DFT results

When an O atom (bonded to 2 In and 1 Zn; 3.86 Å from the defect) at an O vacancy holding one H (charge -1; as H on metal; the missing O was bonded to 2 Ga and 1 Zn; nearest metals Ga at 1.6 Å, Zn at 1.7 Å, Ga at 2.1 Å, Ga at 3.1 Å and Zn at 3.5 Å) in a-InGaZnO4 (cooling rate 3 K/ps) is calculated with r2SCAN (remark: not checked against measurements; a learned potential made the glass; it may ionize in a larger cell; metals trap two of the electrons, and in HSE06 such forms are almost never as stable as charge +1; without the cell's charged background, about 0.2 eV higher per unit of positive charge; with the core hole its sign may differ), the initial-state contribution to the O 1s binding energy shift from the average over O atoms in the defect-free film is -0.38 eV and the defect-induced initial-state shift in the O 1s binding energy of the same atom is -0.02 eV.